triclinic Zr₅ScNbRh₅ (#1), near pair by SG4 (remark: doubtful: it includes the strain energy of another functional's geometry) → energy of the pair relative to the two isolated defects -0.112 eV
triclinic Y₆Si₂SbTe₃ (#2), neutral Te monovacancy (V_Te) (site 2 of 2), simulation box of 36 atoms by DFT-PBEsol → N(E) within ~0.4 eV of E_F 0.331 states/eV per atom
rhombohedral MgCN₂ (#166), Se dopant on a Mg site (Se_Mg), x_Se = 6.25% by DFT-PBEsol → theoretical widest gap in the density of states around E_F 1.923 eV, theoretical HOMO-LUMO gap 1.923 eV
orthorhombic SrNi₅P₂ (#71) by DFT-r2SCAN → average volume per atom 13.6 Å3/atom
VMo4GeSi2 (I4/mcm), (101) surface, 10.8 Å film by DFT-HSE06 → work function Φ 4.32 eV
Ca4Bi2Sb (I-42d), In substituting for Bi, 1 in 8 by PET-OMAD-S (machine-learned potential) → energy of substitution 1.19 eV
Ta2Ir2AlSb (I-42d) by DFT-r2SCAN → enthalpy of formation -0.71 eV/atom
rhombohedral MgLa₂NbO₆ (#148), N dopant on an O site (N_O), 1 of 18 replaced by DFT-r2SCAN → energy of substitution 2.07 eV
Ga2SeS (P-6m2), Ge substituting for Ga (site 2 of 4), 1 in 24 by rVV10 → theoretical HOMO-LUMO gap 0.000 eV
CdSiP2 (I-42d), Se substituting for Cd, 1 in 10 by DFT-r2SCAN → energy of substitution 2.32 eV
tetragonal LiAgSO₄ (100) (#82), film 12.7 angstroms in thickness by WC → ionization potential 6.60 eV
tetragonal NaCd₂GaO₄ (#121), neutral O monovacancy (V_O), simulation box of 40 atoms by GW (G₀W₀@r2SCAN) → theoretical widest gap in the density of states around E_F 2.652 eV, theoretical HOMO-LUMO gap 2.652 eV
hexagonal MgGa₂ (0001) (#194), film 10.2 angstroms in thickness by optB88-vdW → work function Φ 4.37 eV
hexagonal GdGa₂ (11-20) (#191), film 4.2 angstroms in thickness by DFT-PBEsol → work function Φ 3.99 eV
rhombohedral CsBiSTe (#160), neutral S monovacancy (V_S), simulation box of 28 atoms by DFT-HSE06 → theoretical widest gap in the density of states around E_F 1.174 eV, theoretical HOMO-LUMO gap 0.928 eV
tetragonal ZrAl₂Si (100) (#139), film 7.7 angstroms in thickness by DFT-PBEsol → surface energy σ 1.77 J m⁻²